First-principles data

| Formula | Symmetry | Functional | Largest unsigned sphere-projected magnetic moment among rhodium sites [Bohr magnetons] | Largest unsigned sphere-projected magnetic moment among oxygen sites [Bohr magnetons] |
|---|---|---|---|---|
| monoclinic RhLi4SiO6 | C2, #5 | HSE06 | 0.56 | 0.11 |